Compound, Case, Method, Remark, Result
clean W(110), "reaction Hf(MeCp)2Me(OMe) → Hf(MeCp)2(OMe)* + Me* (Hf(MeCp)2Me(OMe) = methoxo(methyl)bis(methylcyclopentadienyl)hafnium) at a full inhibitor layer of acetylacetone (enol) (bound by Hacac → C5H7O2* + ½ H2; 2.7 per nm²), less one molecule per cell,, supercell area 1.48 nm², p_gas = 10 Pa", transition-state theory on rev-vdW-DF2//r²SCAN+rVV10, "not checked against measurements; no saddle was found; the product can fall back, so it assumes a further step that takes 1 s; the products lie above the transition state; with estimated vibrations", "log10 of net reaction events per site per second at 150 °C, disregarding competing reactions -14.7; log10 of net reaction events per site per second at 250 °C, disregarding competing reactions -14.7; log10 of net reaction events per site per second at 350 °C, disregarding competing reactions -15.1"
methyl-functionalized amorphous SiO2 (model of SiOCH) with 2.8 Si-CH3/nm² and 1.4 OH/nm², "reaction O-H* + Si(nPr)Cl3 → O-Si(nPr)Cl2* + HCl (Si(nPr)Cl3 = trichloro(propyl)silane), supercell area 1.45 nm², p_gas = 10 Pa", transition-state theory on r²SCAN+rVV10, this method missed its lab check on sticking probabilities; one patch of a glass that a learned potential made; the slab may have a lower form, "log10 of net reaction events per site per second at 150 °C, disregarding competing reactions -8.4; log10 of net reaction events per site per second at 250 °C, disregarding competing reactions -7.2; log10 of net reaction events per site per second at 350 °C, disregarding competing reactions -6.4; log10 of net reaction events per site per second at 450 °C, disregarding competing reactions -5.8"
"a-Si3N4 (F: 4.3 nm⁻², NH: 4.3 nm⁻²)", "reaction F* + aniline → NHPh* + HF, supercell area 1.16 nm², p_gas = 10 Pa", transition-state theory on rev-vdW-DF2//r²SCAN+rVV10, this method missed its lab check on sticking probabilities; its edge-sharing tetrahedra may be unusually reactive; one patch of a glass that a learned potential made; the slab has a lower form; with estimated vibrations, "log10 of net reaction events per site per second at 150 °C, disregarding competing reactions -10.1; log10 of net reaction events per site per second at 250 °C, disregarding competing reactions -8.4; log10 of net reaction events per site per second at 350 °C, disregarding competing reactions -7.3; log10 of net reaction events per site per second at 450 °C, disregarding competing reactions -6.4"
clean Ru(0001), "reaction [C2H2N3]H* + Hf(NMe2)4 → [C2H2N3]Hf(NMe2)3* + HNMe2 (Hf(NMe2)4 = tetrakis(dimethylamido)hafnium) at a full inhibitor layer of 1,2,4-triazole (bound by triazole → C2H3N3*; 3.8 per nm²), less one molecule per cell,, supercell area 1.57 nm², p_gas = 10 Pa", transition-state theory on optB88-vdW//r²SCAN+rVV10, "not checked against measurements; from a constrained structure, not a true saddle; the separated products may be too high; the top may be a constrained point on the way into the layer; with estimated vibrations", "log10 of net reaction events per site per second at 150 °C, disregarding competing reactions 4.1; log10 of net reaction events per site per second at 250 °C, disregarding competing reactions 2.9; log10 of net reaction events per site per second at 350 °C, disregarding competing reactions 1.5"